With scalar-relativistic r2SCAN, we obtain for a pair of neutral P and Re atoms in vacuum (most stable electronic state found, E = 0 for the dissociated atoms) (remark: not checked against measurements; lacks spin-orbit coupling, which matters here) an interaction energy (0.9 Å apart) of 193.8 eV, an interaction energy (1 Å apart) of 120.3 eV, an interaction energy (1.1 Å apart) of 75.48 eV, an interaction energy (1.2 Å apart) of 47.79 eV, an interaction energy (1.3 Å apart) of 29.56 eV and an interaction energy (1.4 Å apart) of 17.05 eV.
Calculations on a pair of neutral Na and Zr atoms in vacuum (most stable electronic state found, E = 0 for the dissociated atoms) with scalar-relativistic ωB97M-V (remark: not checked against measurements) yield an interaction energy (0.5 Å apart) of 911.3 eV, an interaction energy (0.6 Å apart) of 512.4 eV, an interaction energy (0.7 Å apart) of 297.9 eV, an interaction energy (0.8 Å apart) of 184.3 eV, an interaction energy (0.9 Å apart) of 120.9 eV and an interaction energy (1 Å apart) of 82.51 eV.
With scalar-relativistic CCSD(T), we obtain for a pair of neutral Co and Sb atoms in vacuum (most stable electronic state found, E = 0 for the dissociated atoms) (remark: not checked against measurements) an interaction energy (0.3 Å apart) of 8611.1 eV, an interaction energy (0.6 Å apart) of 1118.7 eV, an interaction energy (0.9 Å apart) of 252.0 eV, an interaction energy (1 Å apart) of 161.0 eV, an interaction energy (1.1 Å apart) of 101.1 eV and an interaction energy (1.3 Å apart) of 40.98 eV.
Calculations on a pair of neutral K and In atoms in vacuum (most stable electronic state found, E = 0 for the dissociated atoms) with scalar-relativistic PBE0 (remark: not checked against measurements) yield an interaction energy (2 Å apart) of 4.414 eV, an interaction energy (2.2 Å apart) of 2.221 eV, an interaction energy (2.4 Å apart) of 1.030 eV, an interaction energy (2.6 Å apart) of 0.400 eV, an interaction energy (2.8 Å apart) of -0.080 eV and an interaction energy (3 Å apart) of -0.377 eV.
With scalar-relativistic Hartree-Fock, we obtain for a pair of neutral Ar and Rh atoms in vacuum (most stable electronic state found, E = 0 for the dissociated atoms) (remark: not checked against measurements) an interaction energy (0.25 Å apart) of 8615.8 eV, an interaction energy (0.3 Å apart) of 5733.0 eV, an interaction energy (0.35 Å apart) of 3960.6 eV, an interaction energy (0.4 Å apart) of 2752.0 eV, an interaction energy (0.45 Å apart) of 1975.8 eV and an interaction energy (0.5 Å apart) of 1458.7 eV.
With scalar-relativistic MP2, we obtain for a pair of neutral Be and I atoms in vacuum (most stable electronic state found, E = 0 for the dissociated atoms) (remark: not checked against measurements) an interaction energy (1 Å apart) of 50.56 eV, an interaction energy (1.1 Å apart) of 34.20 eV, an interaction energy (1.2 Å apart) of 22.61 eV, an interaction energy (1.3 Å apart) of 14.30 eV, an interaction energy (1.4 Å apart) of 8.400 eV and an interaction energy (1.5 Å apart) of 4.285 eV.
With scalar-relativistic r2SCAN, we obtain for a pair of neutral Cl and Zn atoms in vacuum (most stable electronic state found, E = 0 for the dissociated atoms) (remark: not checked against measurements) an interaction energy (1.8 Å apart) of -1.283 eV and an interaction energy (2 Å apart) of -2.302 eV.
With scalar-relativistic PBE0, we obtain for an isolated pair of neutral Sc and Ag atoms (lowest electronic state found, relative to the separate atoms) (remark: not checked against measurements) an interaction energy (2 Å apart) of 0.899 eV, an interaction energy (2.2 Å apart) of -0.436 eV and an interaction energy (2.4 Å apart) of -1.073 eV.
Calculations on an isolated pair of neutral N and Au atoms (lowest electronic state found, relative to the separate atoms) with scalar-relativistic CCSD(T) (remark: not checked against measurements) yield an interaction energy (1.1 Å apart) of 31.27 eV, an interaction energy (1.2 Å apart) of 17.69 eV, an interaction energy (1.3 Å apart) of 9.348 eV, an interaction energy (1.4 Å apart) of 4.307 eV, an interaction energy (1.5 Å apart) of 1.352 eV and an interaction energy (1.6 Å apart) of -0.298 eV.
Calculations on a pair of neutral O and Te atoms in vacuum (most stable electronic state found, E = 0 for the dissociated atoms) with scalar-relativistic Hartree-Fock (remark: not checked against measurements) yield an interaction energy (0.5 Å apart) of 853.8 eV, an interaction energy (0.6 Å apart) of 483.3 eV, an interaction energy (0.7 Å apart) of 288.5 eV, an interaction energy (0.8 Å apart) of 181.4 eV, an interaction energy (0.9 Å apart) of 117.3 eV and an interaction energy (1 Å apart) of 72.56 eV.
With scalar-relativistic LDA, we obtain for a pair of neutral Li and Ar atoms in vacuum (most stable electronic state found, E = 0 for the dissociated atoms) (remark: not checked against measurements) an interaction energy (1.2 Å apart) of 11.24 eV, an interaction energy (1.3 Å apart) of 7.414 eV, an interaction energy (1.4 Å apart) of 4.843 eV, an interaction energy (1.5 Å apart) of 3.138 eV, an interaction energy (1.6 Å apart) of 2.019 eV and an interaction energy (1.8 Å apart) of 0.825 eV.
With scalar-relativistic Hartree-Fock, we obtain for an isolated pair of neutral B and Mo atoms (lowest electronic state found, relative to the separate atoms) (remark: not checked against measurements) an interaction energy (0.9 Å apart) of 60.02 eV, an interaction energy (1 Å apart) of 36.38 eV, an interaction energy (1.1 Å apart) of 22.15 eV, an interaction energy (1.2 Å apart) of 13.73 eV, an interaction energy (1.3 Å apart) of 8.645 eV and an interaction energy (1.4 Å apart) of 5.480 eV.
With scalar-relativistic r2SCAN, we obtain for an isolated pair of neutral Na and Sn atoms (lowest electronic state found, relative to the separate atoms) (remark: not checked against measurements) an interaction energy (1.2 Å apart) of 40.18 eV, an interaction energy (1.3 Å apart) of 26.64 eV, an interaction energy (1.4 Å apart) of 18.05 eV, an interaction energy (1.5 Å apart) of 12.42 eV, an interaction energy (1.6 Å apart) of 8.597 eV and an interaction energy (1.8 Å apart) of 3.946 eV.
With scalar-relativistic r2SCAN, we obtain for a pair of neutral B and Bi atoms in vacuum (most stable electronic state found, E = 0 for the dissociated atoms) (remark: not checked against measurements) an interaction energy (0.2 Å apart) of 6618.2 eV, an interaction energy (0.25 Å apart) of 4133.2 eV, an interaction energy (0.3 Å apart) of 2729.2 eV, an interaction energy (0.35 Å apart) of 1860.4 eV, an interaction energy (0.4 Å apart) of 1311.5 eV and an interaction energy (0.45 Å apart) of 953.9 eV.
With scalar-relativistic ωB97M-V, we obtain for a pair of neutral N and Hg atoms in vacuum (most stable electronic state found, E = 0 for the dissociated atoms) (remark: not checked against measurements) an interaction energy (0.2 Å apart) of 8792.2 eV, an interaction energy (0.25 Å apart) of 5451.4 eV, an interaction energy (0.3 Å apart) of 3553.1 eV, an interaction energy (0.35 Å apart) of 2390.0 eV, an interaction energy (0.4 Å apart) of 1667.6 eV and an interaction energy (0.45 Å apart) of 1200.9 eV.
With scalar-relativistic ωB97M-V, we obtain for a pair of neutral Ne and Co atoms in vacuum (most stable electronic state found, E = 0 for the dissociated atoms) (remark: not checked against measurements) an interaction energy (0.15 Å apart) of 9278.4 eV, an interaction energy (0.2 Å apart) of 5266.5 eV, an interaction energy (0.25 Å apart) of 3296.8 eV, an interaction energy (0.3 Å apart) of 2224.5 eV, an interaction energy (0.35 Å apart) of 1526.1 eV and an interaction energy (0.4 Å apart) of 1044.8 eV.
With scalar-relativistic MP2, we obtain for a pair of neutral Rb and Xe atoms in vacuum (most stable electronic state found, E = 0 for the dissociated atoms) (remark: not checked against measurements) an interaction energy (0.4 Å apart) of 5449.2 eV, an interaction energy (0.45 Å apart) of 3882.9 eV, an interaction energy (0.5 Å apart) of 2873.4 eV, an interaction energy (0.6 Å apart) of 1682.4 eV, an interaction energy (0.7 Å apart) of 1012.1 eV and an interaction energy (0.8 Å apart) of 619.8 eV.
Calculations on a pair of neutral N and O atoms in vacuum (most stable electronic state found, E = 0 for the dissociated atoms) with scalar-relativistic ωB97M-V (remark: not checked against measurements) yield an interaction energy (0.05 Å apart) of 11574.9 eV, an interaction energy (0.07 Å apart) of 7408.8 eV, an interaction energy (0.1 Å apart) of 4439.0 eV, an interaction energy (0.125 Å apart) of 3123.2 eV, an interaction energy (0.15 Å apart) of 2290.6 eV and an interaction energy (0.2 Å apart) of 1345.8 eV.
Calculations on a pair of neutral Re and Au atoms in vacuum (most stable electronic state found, E = 0 for the dissociated atoms) with scalar-relativistic r2SCAN (remark: not checked against measurements) yield an interaction energy (0.45 Å apart) of 7782.3 eV, an interaction energy (0.5 Å apart) of 5438.6 eV, an interaction energy (0.6 Å apart) of 2776.1 eV, an interaction energy (0.7 Å apart) of 1532.5 eV, an interaction energy (0.8 Å apart) of 882.5 eV and an interaction energy (0.9 Å apart) of 523.6 eV.
Calculations on a pair of neutral Sb and Ta atoms in vacuum (most stable electronic state found, E = 0 for the dissociated atoms) with scalar-relativistic CCSD(T) (remark: not checked against measurements; lacks spin-orbit coupling, which matters here) yield an interaction energy (1.8 Å apart) of 8.349 eV, an interaction energy (2 Å apart) of 1.188 eV, an interaction energy (2.2 Å apart) of -1.843 eV and an interaction energy (2.4 Å apart) of -2.728 eV.
Calculations on a pair of neutral Pd and Re atoms in vacuum (most stable electronic state found, E = 0 for the dissociated atoms) with scalar-relativistic Hartree-Fock (remark: not checked against measurements; lacks spin-orbit coupling, which matters here) yield an interaction energy (1.1 Å apart) of 151.7 eV, an interaction energy (1.2 Å apart) of 95.13 eV, an interaction energy (1.3 Å apart) of 60.20 eV, an interaction energy (1.4 Å apart) of 38.79 eV, an interaction energy (1.5 Å apart) of 25.72 eV and an interaction energy (1.6 Å apart) of 17.18 eV.
With scalar-relativistic PBE0, we obtain for a pair of neutral Ga and Ru atoms in vacuum (most stable electronic state found, E = 0 for the dissociated atoms) (remark: not checked against measurements) an interaction energy (0.7 Å apart) of 611.3 eV, an interaction energy (0.8 Å apart) of 364.9 eV, an interaction energy (0.9 Å apart) of 226.8 eV, an interaction energy (1 Å apart) of 143.0 eV, an interaction energy (1.1 Å apart) of 90.63 eV and an interaction energy (1.2 Å apart) of 57.55 eV.
With scalar-relativistic PBE0, we obtain for a pair of neutral F and Bi atoms in vacuum (most stable electronic state found, E = 0 for the dissociated atoms) (remark: not checked against measurements) an interaction energy (0.6 Å apart) of 656.6 eV, an interaction energy (0.7 Å apart) of 384.5 eV and an interaction energy (0.8 Å apart) of 235.2 eV.
With scalar-relativistic PBE0, we obtain for a pair of neutral Ca and Pt atoms in vacuum (most stable electronic state found, E = 0 for the dissociated atoms) (remark: not checked against measurements) an interaction energy (0.3 Å apart) of 8880.1 eV, an interaction energy (0.35 Å apart) of 5958.2 eV, an interaction energy (0.4 Å apart) of 4103.0 eV, an interaction energy (0.45 Å apart) of 2891.1 eV, an interaction energy (0.5 Å apart) of 2090.1 eV and an interaction energy (0.6 Å apart) of 1164.8 eV.